DFT results

| Formula | Space group | System | Method | Remark | VBM depth below vacuum [eV] |
|---|---|---|---|---|---|
| CdZnS2 | #26 | (110) surface, thickness t = 3.4 Å | N12 | - | 5.78 |
| Mg2SeTe | R3m | (11-20) surface, 6.6 Å film | HSE12 | - | 6.40 |
| TiSnS3Se | #6 | free-standing 2D crystal, 1L | HSE06+D3 | doubtful | 6.47 |
| BaTlAs | P3m1 | (11-20) surface, 9.2 Å film | HISS+SOC | - | 3.68 |